DFT results

r2SCAN+rVV10 predicts that rhombohedral arsenic trihydroxide (H$_{3}$AsO$_{3}$) (#146) has an E$_{latt}$ of 135.1 kJ/mol.